First-principles data

compound & space group & system & method & remark & result \\
\hline
monoclinic SrNdCuGaO5 & Cm & - & r2SCAN & - & formation energy -2.47 eV per atom \\
monoclinic Pb3GeO5 & P21 & - & r2SCAN & - & theoretical band gap 2.76 eV \\
orthorhombic Ba3NbAs3O & Pnma & - & r2SCAN & no self-trapped carrier was found & hole self-trapping energy 0.00 eV \\
orthorhombic CaTi2SnO6 & Pmn21 & - & HSE06 & - & theoretical least direct gap 2.18 eV; density 4.89 g/cm³; energy above competing phases 111 meV/atom \\
cubic Ru16Si15Sb & Fm-3m & - & r2SCAN & - & net magnetic moment 0.00 μB per atom \\
orthorhombic BaIn2(011) slab & Imma & - & r2SCAN & - & adsorption energy of whole NH3 in r2SCAN -0.62 eV \\
orthorhombic V2SiO4 & Pnma & Va_Si (q = 0) defect, Si-rich growth conditions & r2SCAN & - & formation energy 1.81 eV \\
orthorhombic CsLaZnTe3 & Cmcm & - & HSE06 & - & formation energy -1.35 eV per atom \\
orthorhombic TiCuSi(210) slab & Pnma & - & RPBE & on (210), N next to Ti, H to Si and Ti & barrier to splitting gaseous NH3 in RPBE 0.28 eV; barrier to splitting adsorbed NH3 in RPBE 1.20 eV; transition-state energy for splitting NH3 in RPBE 0.284 eV \\
Ag2ZnGeSe4 & I-4 & - & r2SCAN+rVV10 & - & formation energy -0.37 eV per atom \\
PaIr3 & Pm-3m & (211) surface & r2SCAN & - & work function 4.11 eV \\
BiNi4O8 & R-3m & (01-15) surface & r2SCAN & - & surface energy 0.64 J/m² \\
Ca2Pd4Al3 & Cmce & - & r2SCAN & - & volume 18.0 Å³ per atom \\
HfRh2Au & P4/mmm & (111) surface & r2SCAN & - & work function 4.78 eV \\
orthorhombic CaIrB & Pnma & - & r2SCAN & - & net magnetic moment 0.00 μB per atom \\
tetragonal Sr16LuRh7Ta8O48 & I4/m & - & r2SCANh & - & volume 12.6 Å³ per atom \\